First-principles data

Task: estimate the PBEsol with the coupling to phonons result for InTaS2 (space group P-6m2).
Answer: γ 4.55 mJ/(mol K²)

Task: estimate the PBEsol with the coupling to phonons result for CaRu2SiAs (space group No. 107).
Answer: γ 9.56 mJ/(mol K²)